Computed values

Σ9(114) CSL boundary in copper in its second atomic arrangement
functional: r2SCAN (on a learned potential's structure, mesh ang: 49)
grain boundary formation energy: 0.782 J m⁻²